DFT results

r2SCAN run on MgRhNiIn in F-43m finished: unit cell dimension a = 6.222 Å, crystallographic density D_x = 8.293 g/cc, average nearest-neighbor distance = 2.694 Å
r2SCAN run on TaAlSi in P2₁/m, monoclinic, +0.75% equibiaxial strain in (010) finished: unit cell dimension a = 8.740 Å, lattice parameter b = 3.615 Å, cell length c = 11.77 Å, crystallographic density D_x = 8.431 g/cc, average nearest-neighbor distance = 2.593 Å, shortest Al–neighbor distance in the first coordination shell = 2.592 Å
r2SCAN run on ordered Ga₀.₄Al₀.₆P in Cm, monoclinic, -0.75% uniaxial deformation along [100] finished: unit cell dimension a = 12.72 Å, lattice parameter b = 3.870 Å, cell length c = 9.455 Å, crystallographic density D_x = 3.070 g/cc, average nearest-neighbor distance = 2.356 Å, shortest Al–neighbor distance in the first coordination shell = 2.356 Å
r2SCAN run on TiCu2Al in P63/mmc finished: unit cell dimension a = 4.108 Å, cell length c = 7.596 Å, crystallographic density D_x = 6.041 g/cc, average nearest-neighbor distance = 2.485 Å, shortest Al–neighbor distance in the first coordination shell = 2.466 Å, largest Al–ligand distance in the first coordination shell = 2.466 Å